DFT results

Calculations on [Mn(CH2N5)2(H2O)4]⁰(aq) (octahedral, sextet, ligand bound by 2 ring N; ligand, in any protonation state: 5-aminotetrazolate) with B3LYP-D4/C-PCM with no outer waters yield an O–H bond length for the most positively charged H of 0.971 Å, an E_ZPE of 535.9 kJ mol⁻¹ and a manganese coordination number (CN) of 6. Calculations on [Ca(C2H3O2)(OH)(H2O)4]⁰(aq) (distorted capped octahedral, singlet, ligand bound by 2 carboxyl O; ligand, in any protonation state: acetate) with B3LYP-D4/C-PCM with no outer waters yield an O–H bond length for the most positively charged H of 0.970 Å, an E_ZPE of 409.1 kJ mol⁻¹ and a calcium coordination number (CN) of 7.